Simulation summary

- amorphous Al2O3 with 7.2 OH per 100 Å² of surface, reaction C5H9O2* + H2 → tBuCOOH + H* at a full inhibitor layer of pivalic acid (bound by tBuCOOH + OH* → C5H9O2* + H2O; 3.6 per nm²), 1.11 nm² supercell: HSE06-D3(BJ)//r2SCAN+rVV10 (remark: r2SCAN+rVV10 missed its lab check on layers' densities and losses; one patch of a glass that a learned potential made; the slab has a lower form) reaction energy (from the separated reactants to the adsorbed products) 0.77 eV, reaction energy (from the separated reactants to the separated products) 2.00 eV, desorption energy of the gaseous product 1.23 eV
- the reaction CH2C(CH2)CH2O* → CH2C(CH2)CHO* + H* on Ru(10-11): rev-vdW-DF2 (remark: not checked against measurements) reaction energy (each species adsorbed separately) -0.58 eV